Computed values

## Rh(CH2CHCH2)3(g) + 9 O2(g) → Rh(s) + 9 CO2(g) + (15/2) H2(g)
CCSD(T) with measured sublimation enthalpies results
enthalpy of reaction at 298 K: -39.39 eV

## P63mc ZnO containing 1.2×10²¹ cm⁻³ of Zr_Zn substitutional defects (2.78% of Zn sites), non-SOC calculation, ordered array of neutral impurities, host at its undoped r2SCAN lattice constants
HSE06 on r²SCAN geometries results
remark: not checked against measurements
EF relative to the CB edge: 1.702 eV

## first transition state for cleavage of the Si-N bond in the silicon nitride cluster model Si(NH2)3-NHSi(NH2)3 by aqueous HF2⁻, 3 further explicit waters, etchant at 1 mol/L, associative path; at this point: Si-F forms
ωB97M-V/SMD//B3LYP-D4 results
WBI of the Si–N bond to the leaving group: 0.73
net atomic charge of the silicon centre from intrinsic atomic orbitals: 1.73 e
IAO atomic charge on the departing N atom: -1.19 e
Wiberg index of the developing Si···F bond: 0.16

## diamond cubic elemental silicon, substitutional germanium impurity adjacent to a nitrogen interstitial defect, charge 0, spin 1/2, about Cs symmetry, nucleus: Si with 4 Si at 2.36 to 2.45 Å, 5.67 Å from the atom with the most spin
r²SCAN on HSE06 geometries results
remark: the isotropic part lacks core polarization
A_iso(²⁹Si): -91.0 MHz
silicon-29 dipolar hyperfine coupling constant (A∥ − A_iso)/2: -6.48 MHz